1. Sb adatom on freestanding monolayer 1T-ZrS2: HSE (remark: such sites, shapes and spins missed their lab check) Δz of Sb above the outermost atomic plane (q = +1) 1.65 Å, Bader charge of Sb for the defect in charge state +1 0.74 e, M_tot (spin only, q = 0) 1 Bohr magnetons, nearest-neighbour Sb–S distance in charge state 0 2.43 Å, Δz of Sb above the outermost atomic plane (q = 0) 1.86 Å, Bader charge of Sb for the defect in charge state 0 0.37 e